According to r2SCAN+rVV10, AgCl$_6$PbRb$_2$ [P2$_1$/c, #14] has an E$_f$ of -1.56 eV atom⁻¹.

According to r2SCAN+rVV10, BiPdSr [Pnma, #62] has an E$_f$ of -0.83 eV atom⁻¹.

According to r²SCAN, RuTa$_2$Zr [Immm, #71] has an E$_f$ of -0.30 eV atom⁻¹.

At the r²SCAN level, MgAgSn [I4/mmm] shows an E$_f$ of -0.07 eV atom⁻¹.

At the r2SCAN+U level, K$_3$O$_8$P$_2$V [P$\bar{3}$m1, #164] shows an E$_f$ of -2.56 eV atom⁻¹.

According to r2SCAN+rVV10, Ba$_2$S$_5$SnZn [Cmc2$_1$, #36] has an E$_f$ of -1.50 eV atom⁻¹.

At the r2SCAN+rVV10 level, AsSe$_3$Sr [P2$_1$/c, #14] shows an E$_f$ of -1.02 eV atom⁻¹.

At the r2SCAN+rVV10 level, RbS$_4$SrTa [P2$_1$/m, #11] shows an E$_f$ of -1.68 eV atom⁻¹.